Computed values

gallium(III) antimonide, ε_biax = -0.75% in the (110) plane; PBEsol; average volume per atom: 28.1 Å3/atom